1. hydrogen-covered silicon (001) 2×1 surface, reaction C (second layer) + Si (top layer) → C (top layer) + Si (second layer) (direct exchange between the top two layers; the two bonded atoms swap places directly, with no adatom or vacancy to help), surface supercell of 2.36 nm²: rev-vdW-DF2//r2SCAN+rVV10 (remark: not checked against measurements; a spin crossing wasn't calculated; a structure isn't fully relaxed; its electronic state is in doubt) activation barrier 2.78 eV, reverse barrier 3.16 eV
2. surface reaction cyclo[CH(O)CHCHCHCHCH](ads) → cyclo[CCHCH(O)CHCHCH](ads) + H(ads) on Ru(10-15): RPBE//rev-vdW-DF2 (remark: not checked against measurements) reaction energy (each species adsorbed separately) 0.28 eV